| crystal | symmetry | case | theory | computed band gap [eV] |
|---|---|---|---|---|
| LuTaO4 | P-4m2 | at 10 GPa | r²SCAN | 2.41 |
| Cu₄P₁₀Pb | R3m | - | HSEsol | 0.93 |
| zincblende Si₀.₅Sn₀.₅ | - | uniaxial [111] strain of -1% | GW (G0W0 from PBE) | 0.69 |
| Ga₅InN₆ | Cm | biaxially strained by +4.5% in the (001) plane, cell otherwise fixed | LDA | 0.73 |